Calculated properties

Q: What does PET-OMat-S (machine-learned potential) give for Si4C3Ge (P-4m2, No. 115)?
A: The atomic volume is 12.6 Å3/atom.